First-principles data

When an N vacancy near the interface of Si3N4 on the polar faces of Al0.25Ga0.75N (1.5 Å into the amorphous Si3N4 from interface 1, the metal face, (0001), of Al0.25Ga0.75N against Si3N4, at a site bonded to 1 Ga + 2 Si) is calculated with r2SCAN meta-GGA (remark: one site in one model; the defect moves or rebonds away from this site; not converged with the cell's size; the same calculation in HSE06 missed its lab check), the transition level above valence band of Al0.25Ga0.75N (+1/-1) is 1.84 eV.
When N on O's site near the interface of Al2O3 on Al0.25Ga0.75N(0001) (4.7 Å into the amorphous Al2O3 from interface 1, the Ga face, (0001), of Al0.25Ga0.75N against Al2O3, at a site bonded to 3 Al) is calculated with TASK (remark: one site in one model; the glass itself may hold the carrier; the same calculation in HSE06 missed its lab check), the transition level above valence band of Al0.25Ga0.75N (0/-1) is 0.67 eV.